Q: What does PBE+D3(BJ) give for P_O (next to 2 Al and 2 Lu) in LuAlO₃ (lutetium aluminum oxide) [R32] (16.7% P)?
A: The net spin moment of the cell is 1 μB and the largest spin moment on one atom is 0.782 μB.

Q: What does DFT-LDA give for P_S (site 3 of 3) in Sn₂S₃Se [Imm2] (1 in 12)?
A: The net spin moment of the cell is 1 μB and the largest spin moment on one atom is 0.552 μB.

Q: What does DFT (PBEsol) give for Ge_Si (next to 4 Co) in Co₂NiSi₆ (cobalt nickel silicide) [C2/m] (1 in 24)?
A: The density of states within about 0.4 eV of the Fermi level is 0.239 states/eV per atom.

Q: What does PBE+D3(BJ) give for a two-dimensional crystal of ZrPtSe₂Te₂ [Pm] (1 layer)?
A: The cleavage energy is 0.6 J/m².